DFT results

We ran r²SCAN+rVV10 on rescaled rev-vdW-DF2 geometries on Ag in place of one Rh atom 4.3 Å below the Rh(111) surface (remark: the same calculation in rev-vdW-DF2 missed its lab check on pure metals; the slab may have a lower magnetic state) and found that its substitution energy E_sub (Ag on the Rh site, elemental solid reference states) is 1.24 eV. We ran RPBE//r²SCAN+rVV10 on initially bare Ag(111), after adsorbing 3.5 Cl per nm² (0.86 nm² cell) (remark: r2SCAN+rVV10 missed its lab check on level shifts) and found that its electron work function is 5.29 eV and its modification-induced work function change, ΔΦ is 1.03 eV. When the reaction Si3H8(g) + H* → SiH3* + Si2H6(g) (exchange with a surface group; the molecule's Si atom gives one of its own H atoms to the leaving group, and takes the surface's) at a surface Si atom on H-covered Si(001)-2×1, strained by +1.5% in its plane (2.44 nm² cell) is calculated with rev-vdW-DF2//r²SCAN+rVV10 (remark: not checked against measurements; the saddle covers only part of the step), the E_a from the adsorbed state is 1.80 eV, the apparent activation energy (TS relative to the separated reactants) is 1.34 eV, the E_a,rev (from adsorbed products) is 1.85 eV and the overall energy barrier including desorption (largest rise from any state to a later one) is 1.80 eV. When the step along [011] on the (100) surface of cubic titanium nitride TiN (Fm-3m) (unreconstructed single-layer step, vicinal (3 -1 1) surface, terrace width 4.5 Å, second most stable edge termination in PBEsol at mid-range chemical potentials, lowest-coordinated atom Ti (CN 3), deficit of 0.5 N atoms per period relative to bulk and terraces) is calculated with LDA on rescaled PBEsol geometries (remark: the same calculation in r2SCAN+rVV10 missed its lab check), the E_step per period (μ halfway between the pure-element limits) is 1556 meV, the step energy per unit length at chemical potentials midway between the pure-element limits is 526.3 meV/Å, the E_step per period (Ti-rich, μ_Ti = μ of pure Ti) is 467 meV and the E_step per period (N-rich, μ_N = μ of pure N) is 2645 meV. We ran ωB97X-D3(BJ) on gaseous MoCl3I⁻ (quartet, anion of: trichloroiodomolybdenum) and found that its highest Hirshfeld atomic spin density on any Cl atom is 0.14 and its Hirshfeld spin population ρ_spin(I) is 0.15. We ran ωB97M-V//PBE0-D3(BJ) on gaseous Mo(OtBu)5 and found that its multiplicity of the most stable spin state is 2. When cubic Fe (Im-3m) (under (110)[1-11] shear, all other stress components relaxed) is calculated with RPBE (remark: functionals differ widely for this metal), the true shear stress at a shear strain of 19.2% is 6.06 GPa and the true shear stress at a shear strain of 21% is 5.84 GPa. When substitutional F on the O site in amorphous In-Ga-O (In:Ga = 2:1) (where the host O had one 1.90 Å bond to Ga and three bonds to In of 2.14, 2.20 and 2.43 Å) is calculated with r²SCAN (remark: a learned potential made the glass; not checked against measurements; one site in one model; includes a lasting rearrangement of the glass), the E_CBM - E(1+/1−) is -1.88 eV.